Relaxed structures from a DFT study of these cases:
- the reaction Cu* + Cl* + H(Me2amd)(g) → Cu(Me2amd)* + HCl(g) (Me2amd = N,N'-dimethylacetamidinate) at a top Cu atom (originally bonded to 4 Cl) on CuCl2(001)
- the reaction Cu(Me2amd)* + Cl* → Cu vacancy + CuCl(Me2amd)(g) (Me2amd = N,N'-dimethylacetamidinate) at a top Cu atom (originally bonded to 4 Cl) on CuCl2(001)
- the reaction Cu* + 2 Cl* → Cu vacancy + CuCl2(g) at a top Cu atom (originally bonded to 4 Cl) on CuCl2(001)
- the reaction Cu* + 2 Cl* + H(Me2amd)(g) → Cu vacancy + CuCl(Me2amd)(g) + HCl(g) (Me2amd = N,N'-dimethylacetamidinate) at a top Cu atom (originally bonded to 4 Cl) on CuCl2(001)
- the etch reaction CuCl2(s) + H(Me2amd)(g) → CuCl(Me2amd)(g) + HCl(g) (Me2amd = N,N'-dimethylacetamidinate) of bulk CuCl2 (C2/m)
- a top Cu atom (originally bonded to 4 Cl) carrying 1 Me2amd (the surface has 1 Cl fewer; Me2amd = N,N'-dimethylacetamidinate) on CuCl2(001)

They can include metastable forms and reference structures, such as a clean host or a free molecule. Learned potentials proposed many of the starting structures, and made any amorphous part.

A molecule (C4ClCuH9N2, net moment 1 μB), relaxed in r2SCAN+rVV10:
17
C4ClCuH9N2
Cu 0.456 0.018 2.142
Cl 0.275 0.111 4.207
N 0.319 -1.129 0.565
C -0.348 -2.359 0.215
C 0.248 -0.046 -0.204
C -0.268 -0.025 -1.603
N 0.652 1.021 0.477
C 0.404 2.365 0.015
H -1.426 -2.235 0.055
H 0.08 -2.791 -0.696
H -0.203 -3.079 1.018
H -0.067 -0.967 -2.109
H 0.172 0.791 -2.172
H -1.352 0.122 -1.595
H 0.748 3.066 0.772
H 0.966 2.573 -0.903
H -0.655 2.565 -0.185
